Computed values

The reaction Si-CH3 + H2S → Si-SH + CH4 of one molecule with one Si-CH3 bond in organosilicate glass (SiCOH) with CH3/Si = 1 (Si22C22O33H66 model) (scissile bond of 1.84 Å chosen to give a low-energy transition structure, attacked Si center bearing 3 O and 1 C, departing C bearing 3 H and 1 Si, angled 111°, 111° and 112° from that bond) was studied in PBE0-D3(BJ) on r2SCAN+rVV10 geometries (remark: not checked against measurements; the glass is a bond-switching model), where its energy of the pre-reaction complex relative to the gas-phase molecule and the bare glass equals -0.46 eV.
The reaction Si-O + H2 → Si-H + H-O of one molecule with one Si-O bond in glassy Hf2Si2O5N2 (one site selected for a low TS, d(Si–O) = 1.64 Å, neighbors: 3 O + 1 N (attacked Si), 1 Si + 2 Hf (leaving O), angles to the bond at O = 90°, 138°) was studied in PBE0-D3(BJ) on r2SCAN+rVV10 geometries (remark: not checked against measurements; a learned potential made the glass; the search is unsure in glasses with a metal), where its energy of the pre-reaction complex relative to the gas-phase molecule and the bare glass equals -0.04 eV.
Within r2SCAN on r2SCAN+rVV10 geometries, the reaction Si-N + CH3OH → Si-OCH3 + H-N of one molecule with one Si-N bond in amorphous Si28B24N54C8H10 cell representing SiBCN with 8 at.% H (one bond chosen as representative, 1.75 Å long, coordination 4 N at the attacked Si and 3 Si at the leaving N, angles to the bond at that N 99° and 125°) (remark: not checked against measurements; the glass is a bond-switching model; this glass's gap and easiest reactions may be those of defects) is found to have an energy of the pre-reaction complex relative to the gas-phase molecule and the bare glass of -0.54 eV.
The reaction As-Se + H2 → As-H + H-Se of one molecule with one As-Se bond in glassy As2Se3 (at a typical As–Se–As linkage of 85°, breaking bond 2.45 Å, target As bonded to 3 Se, leaving Se to 2 As) was studied in r2SCAN+rVV10 (remark: not checked against measurements; a learned potential made the glass), where its energy of the pre-reaction complex relative to the gas-phase molecule and the bare glass equals 0.51 eV.